DFT results

According to r2SCAN, an O atom (bonded to 2 In, 1 Ga and 1 Zn; 3.92 Å from the defect) at an O vacancy with one H 4.0 Å away (charge +1; as H on metal; the missing O was bonded to 1 In and 2 Zn; the metals nearest to the vacant site are Zn at 1.8 Å, In at 2.2 Å, Zn at 2.3 Å, In at 2.8 Å and Ga at 3.1 Å) in melt-quenched amorphous InGaZnO₄ (quench rate 270 K/ps) (remark: such values missed their lab check; a learned potential made the glass; includes a lasting rearrangement of the glass) has a quadrupole coupling C_Q of ¹⁷O of 2.43 MHz and a field-gradient asymmetry η of 0.74.

According to HSE06-D3(BJ)//r2SCAN+rVV10 with a ωB97M-V cluster correction, the reaction (O)2ZrCl2* + H2O → (O)2ZrCl(OH)* + HCl (co-reactant's ligand exchange; following O-H* + ZrCl4 → O-ZrCl3* + HCl and then O-H* + O-ZrCl3* → (O)2ZrCl2* + HCl; the grafted Zr is bonded to two O and one OH of the surface) on amorphous SiO₂ with 4.1 × 10¹⁴ OH groups/cm² (1.45 nm² cell) (remark: not checked against measurements; one patch of a glass that a learned potential made) has a reaction energy (from the separated reactants to the separated products) of 0.42 eV, a reaction energy (from the separated reactants to the adsorbed products, before desorption) of -0.05 eV and a desorption energy of the gaseous product of 0.47 eV.

According to HSE06-D3(BJ)//r2SCAN+rVV10, the etch step HF(g) → F (on 1 Zr) + H (on 1 O), with the surface's Zr-F and Zr-F formed, and O-Zr and Zr-F parted (HF splitting its H-F bond, starting over Zr and O) on ZrO₂(-111) (monoclinic), fluorinated, 18.0 F per nm² (1.33 nm² cell) (remark: the surface is metastable, as it has a lower form) has a theoretical gap of the thin slab with its surface states (before the step) of 5.85 eV, a highest occupied level of the slab (before the step, relative to vacuum) of -10.50 eV, a lowest unoccupied level of the slab (before the step, relative to vacuum) of -4.65 eV and a theoretical gap of the thin slab with its surface states (with the products adsorbed) of 5.72 eV.

According to r2SCAN+rVV10, Mo(211) slab, initially bare, with Br surface coverage of 12.4 atoms per square nanometre (0.97 nm² cell) (remark: a rebuilt layer, which a real surface needn't reach; r2SCAN+rVV10's magnetism here may be an artefact) has a mean Bader charge before the modification (surface Mo bonded to 1 Br of the added atoms) of 0.01 e, a mean Bader charge after the modification (surface Mo bonded to 1 Br of the added atoms) of 0.19 e, a mean length of the intact back bonds to Mo before the modification (surface Mo bonded to 1 Br of the added atoms) of 2.697 Å and a mean length of the intact back bonds to Mo after the modification (surface Mo bonded to 1 Br of the added atoms) of 2.703 Å.

According to ωB97M-V//r2SCAN+rVV10, the reaction N-SiHCl2* + NH2 → N-SiCl2(NH2)* + H (ligand's substitution by a radical; following N-H* + SiHCl3 → N-SiHCl2* + HCl; the grafted Si is bonded to one NH of the surface) on β-Si₃N₄(0001) surface with 6.0 NH₂/nm² and 6.0 NH/nm² (1.50 nm² cell) (remark: not checked against measurements) has a reaction energy (from the separated reactants to the separated products) of -0.88 eV.

According to r2SCAN on r2SCAN+rVV10 geometries, a Ti atom (in Cl3Ti; bonded to 3 Cl, and to 2 N of the surface) of the adsorbed product of the step N-H* + TiCl4 → N-TiCl3* + HCl on AlN (10-10) face with all top aluminum sites singly occupied by NH₂ and all top nitrogen sites singly occupied by hydrogen (coverage 1.08 per nm²) (remark: the product may have lower forms) has a Bader charge of Ti (ground state) of 1.96 e, a Bader charge of Ti (with the core hole, counting its charge) of 1.74 e and an adsorbate's gain of Bader electrons with the core hole (which overstates the charge transfer) of 0.66.

According to r2SCAN+rVV10//rev-vdW-DF2, the reaction Rh(EtCp)(cod)* → Rh(cyclo[CH2CH2CHCHCH2CHCHCH])(EtCp)* + H* on Rh(211) precovered with 7.9 NH per nm² (1.78 nm² cell, cod: 1,5-cyclooctadiene) (remark: the same calculation in rev-vdW-DF2 missed its lab check on clean surfaces' barriers; any barrier to entering the layer is left out; the slab's lower magnetic state isn't used) has an energy of the transition state relative to the gas-phase reactant of -0.30 eV.

According to HISS + transition-state theory with r2SCAN prefactors, an interstitial H₂ in amorphous InGaZnO_x (In:Ga:Zn = 4:1:1) (mean over sites beside voids) (remark: a learned potential made the glass; not checked against measurements) has a log10 of the lowest-barrier hop's rate per second (charge 0, H2 moves to another place, at 100 °C) of -0.4.

According to r2SCAN molecular dynamics, the recoil ejection of SiI from the surface of H-terminated Si(100)-(2×1) (initially one H per dimer atom) with 6.8 H atoms per nm² replaced by I (kick along the outward normal to the group SiI as a whole, which has 3 Si-Si bonds to the surface and whose Si lies 2.45 Å below the highest atom, 1.18 nm² cell at 0 K, one trajectory after a recoil of 27.43 eV) has a gain in potential energy (at 9.01 fs) of 0.88 eV, a gain in potential energy (at 18.32 fs) of 2.60 eV, a gain in potential energy (at 27.76 fs) of 4.09 eV, a gain in potential energy (at 37.35 fs) of 4.99 eV, a gain in potential energy (at 47.11 fs) of 5.77 eV and a gain in potential energy (at 57.09 fs) of 6.53 eV.

At the r2SCAN level, an O atom (bonded to 3 Ga; 2.69 Å from the defect) at an O vacancy holding one H (charge +1; as H on metal; the missing O was bonded to 3 Ga; nearest metals Ga at 1.8 Å, Ga at 2.1 Å, Ga at 2.4 Å, Ga at 3.2 Å and Ga at 3.5 Å) in amorphous Ga₂O₃ (a-Ga₂O₃) (remark: such values missed their lab check; a learned potential made the glass) shows a quadrupole coupling C_Q of ¹⁷O of 4.87 MHz and a field-gradient asymmetry η of 0.39.

According to LAK on r2SCAN geometries, an O atom (bonded to 2 In and 2 Ga; to 1 In and 2 Ga without the defect; 3.93 Å from the defect) at an O vacancy (charge +2; the missing O was bonded to 3 In and 1 Ga; nearest metals In at 2.3 Å, In at 2.3 Å, Ga at 2.5 Å, In at 2.9 Å and Ga at 3.6 Å) in a-InGaO (In:Ga = 1:2) (remark: such values missed their lab check; a learned potential made the glass; includes a lasting rearrangement of the glass) has a quadrupole coupling C_Q of ¹⁷O of 2.74 MHz.

At the DD-r2SCAN level, Al on Ti's site in anatase TiO2 (I41/amd) (net spin 1 μB at charge 0 and 0 μB at charge -1) (remark: the same atoms are lower as another defect) shows a mass-weighted displacement ΔQ between the charge states (0/-1) of 2.25 amu^½ Å and a largest displacement of an atom between the charge states (0/-1) of 0.21 Å.

According to r2SCAN on HSE06 geometries, a mercury-for-hafnium substitution (Hg(Hf)) in monoclinic HfO₂ (P2₁/c) (charge -3, spin 1/2, about C1 symmetry, nucleus: Hg with 6 O at 2.28 to 2.59 Å, part of the defect and with the most spin) (remark: this charge is never the stable one; the isotropic part lacks core polarization) has an isotropic ¹⁹⁹Hg hyperfine coupling a of 31761 MHz and an axial ¹⁹⁹Hg hyperfine coupling b (A∥ = a + 2b) of 12.6 MHz.

At the r2SCAN level, a sulfur–phosphorus defect pair (S(C)–P(Si)) in 4H-CSi (4H polytype, charge +1, Cs symmetry, local vibrational mode: the 3rd highest of 3, mostly of atoms other than the defect's P, in a phonon gap) (remark: its lab check passed, but had no case like this) shows an isotope shift of the harmonic wavenumber (¹³C in place of ¹²C at a C 1.80 Å from the defect's P) of -16.0 cm-1.

At the rev-vdW-DF2//r2SCAN+rVV10 level, the etch step *AlF2 + HF(g) → *AlF2-F + H (on 1 O), where F is shared with Al (HF splitting its H-F bond; once the site has reacted with 2 HF) on clean a-Al₂O₃ surface (at a site with one Al that starts bonded to F at 1.67, F at 1.75, O at 1.87, O at 1.89 and O at 1.94 Å, 1.11 nm² cell) (remark: not checked against measurements; one patch of a glass that a learned potential made; other bonds change too) shows an energy of the same dissociation (from the separated reactants to its lowest product found, which may be bonded otherwise than in the equation) of -1.71 eV.

According to r2SCAN, O diffusion along the Σ17 (410)[001] symmetric tilt grain boundary in fcc Cu (remark: this method missed its lab check) has an energy of the substitutional O above the most stable state of O there of 0.39 eV and an energy of the interstitial O above the most stable state of O there of 0.00 eV.

According to PBEsol, the band of the C-C stretch of CH bonded to two C and Ru (mixed with the bend of CH bonded to two C and Ru; the highest in wavenumber of 4 such; 2 modes per cell) at the reacting site after the step RuCp2 → Ru(C5H5)* + C5H5* on Ru(0001) covered by a quarter monolayer of hcp-hollow O in a (2×2) structure (1.0 nm² cell) (remark: such values missed their lab check in r2SCAN+rVV10; the product may have lower forms) has a harmonic wavenumber (intensity-weighted mean) of 1353 cm-1.

According to r2SCAN+rVV10, a ferroelectric Pca2_1 Hf₀.₅Zr₀.₅O₂(001) film sandwiched between Mo(110) electrodes under short-circuit conditions (8 cation planes thick, ordered alloy, bcc Mo strained to fit the film, abrupt single-domain model, polarization counted from cubic fluorite, with W in place of the metal of the electrode's first plane at its top interface, polarized toward the top interface, at the interface that the polarization points toward) (remark: not checked against measurements) has a distance from the film's outermost cations to the electrode's first plane of 2.56 Å, a buckling of the electrode's first plane of 0.34 Å, a Bader charge of the nearer half of the electrode of -0.13 e/nm², a mean Bader charge of the film's outermost O of -1.26 e and a greatest height of the film's O beyond its outermost cations of 0.90 Å.

At the r2SCAN+rVV10//rev-vdW-DF2 level, CH₃CH₂OH* → CH₃CH₂O* + H* on EtCp-precovered Ir(111) (1.9 EtCp/nm²) (1.61 nm² cell) (remark: the same calculation in rev-vdW-DF2 missed its lab check on clean surfaces' barriers) shows an activation barrier from the adsorbed reactant of 0.66 eV and a reverse activation barrier from the separately adsorbed products of 0.62 eV.

According to LAK on r2SCAN geometries, F-43m GaSb containing 5.5×10²⁰ cm⁻³ of Sc_Ga defects (3.12% of Ga sites) (periodic array of neutral dopants, at the undoped r2SCAN+rVV10 lattice, no spin-orbit coupling) (remark: not checked against measurements) has a number of free carriers per dopant in the host's bands of 0.00.

At the r2SCAN level, a missing tin atom (v(Sn)) in rutile O₂Sn (P4₂/mnm) (net spin 0 μB at charge 0 and 1 μB at charge -1, in a metastable form at charge 0) (remark: the same atoms are lower as another defect; this method missed its lab check) shows a transition level above valence band (0/-1) of 0.50 eV and a transition level below conduction band (0/-1) of 1.27 eV.

At the DD-PBE0 on HSE06 geometries level, an oxygen–molybdenum defect pair (Oᵢ–Mo(In)) in bixbyite In₂O₃ (Ia-3) (charge 0, spin 1/2, on the In site with 6 O at a mean 2.19 Å, about C1 symmetry, nucleus: In with 6 O at 2.09 to 2.20 Å, 3.89 Å from the atom with the most spin) (remark: the isotropic part lacks core polarization) shows an isotropic ¹¹⁵In hyperfine coupling a of 68.3 MHz and an axial ¹¹⁵In hyperfine coupling b (A∥ = a + 2b) of 2.31 MHz.

According to TASK, a near-interface C dangling bond (3 × Si back bonds) with NH₂ added, SiO₂ on polar 4H-SiC faces (1.0 Å into the 4H-SiC from interface 2, the C face, (000-1), of 4H-SiC against SiO2) (remark: one site in one model; shallow levels aren't counted; a lower structure may be missing; its depth differs with its charge) has a stable charge with the Fermi level at the VBM of 4H-SiC of 1 e and a stable charge with the Fermi level at the CBM of 4H-SiC of 0.00 e.

According to r2SCAN, an In atom (neighbours O at 2.13, 2.14, 2.15, 2.19, 2.25 and 2.41 Å; nearest metal Ga at 3.15 Å; 2.79 Å from the defect) at interstitial H (charge +1; as a hydroxyl; nearest metals Ga at 2.5 Å, In at 2.6 Å, Zn at 2.7 Å, In at 2.8 Å and Ga at 2.8 Å) in amorphous oxide with a metal composition of In:Ga:Zn = 2:3:1 (remark: such values missed their lab check, which had only other elements; a learned potential made the glass) has a quadrupole coupling C_Q of ¹¹⁵In of -121 MHz and a field-gradient asymmetry η of 0.83.

According to rev-vdW-DF2 with HSE06 band edges, a cerium-for-hafnium substitution (Ce(Hf)) in HfO₄Zr (P2₁) (an ordered alloy, with the pure elements as reservoirs) (remark: not checked against measurements) has a formation energy with Fermi level in mid gap of 0.87 eV and a most stable charge with Fermi level in mid gap of 0.00 e.

At the HSE06 level, a tungsten-for-germanium substitution (W(Ge)) in rutile GeO₂ (P4₂/mnm) (net spin 0 μB at charge +2 and 1 μB at charge +1) shows a transition level above valence band (+2/+1) of 1.51 eV and a transition level below conduction band (+2/+1) of 2.27 eV.

At the optB88-vdW//rev-vdW-DF2 level, the surface step Al(N(CH₃)₂)3* + CuCl* → Al(N(CH₃)₂)3Cl* + Cu* at θ-CuAl₂ (101), Al/Cu termination (remark: the same calculation in rev-vdW-DF2 missed its lab check; the surface itself rearranges) shows an activation barrier from the separately adsorbed reactants of 1.18 eV.

According to harmonic transition-state theory on rev-vdW-DF2, the elementary step MoN(PF₃)₃* → MoN(PF₃)₂* + PF₃* on the Mo/N termination of β-Mo₂N(001) (remark: this method missed its lab check on barriers; the program warned about an electronic state) has a log10 of the forward rate constant in s⁻¹ (200 °C) of 6.6, a log10 of the forward rate constant in s⁻¹ (300 °C) of 7.9 and a log10 of the forward rate constant in s⁻¹ (400 °C) of 8.8.

At the r2SCAN level, a Ga atom (with a share of the trapped electrons; neighbours O at 1.87, 1.87 and 1.94 Å; nearest metal Zn at 2.53 Å; 1.7 Å from the defect) at an O vacancy holding one H (charge -1; as H on metal; the missing O was bonded to 1 Ga and 3 Zn; nearest metals Zn at 1.5 Å, Ga at 1.7 Å, Zn at 2.0 Å, Zn at 2.3 Å and Ga at 3.5 Å) in amorphous oxide with a metal composition of In:Ga:Zn = 1:3:6 (remark: not checked against measurements; a learned potential made the glass; metals trap two of the electrons, and in HSE06 such forms are almost never as stable as charge +1; without the cell's charged background, about 0.2 eV higher per unit of positive charge; with the core hole its sign may differ) shows an initial-state Ga 1s binding-energy shift (relative to its element's mean in the defect-free film) of -0.09 eV and an initial-state Ga 1s binding-energy shift (relative to the same atom without the defect) of 0.02 eV.

At the HSE06 ΔSCF on r2SCAN+rVV10 geometries level, a surface Ga atom (bonded to 3 N, and to F of the adsorbate; 0.1 Å below the adsorbate-free surface's top heavy atom; Ga-N 1.83 to 1.93 Å, Ga-adsorbate F 2.04 Å) beside intact adsorbed SiF4 on bare GaN(10-10) (coverage 1.01 per nm²) (remark: its lab check passed, but had no case like this; partly dissociated, with a bond stretched by over 18%) shows a core-level Ga 2p3/2 binding-energy shift (relative to the substrate's own line) of 0.65 eV.

According to optB88-vdW//rev-vdW-DF2, the reaction CH2C* → CH2* + C* on Al-terminated D023-ZrAl3(110) (remark: the same calculation in rev-vdW-DF2 missed its lab check) has an activation barrier from the adsorbed reactant of 1.59 eV.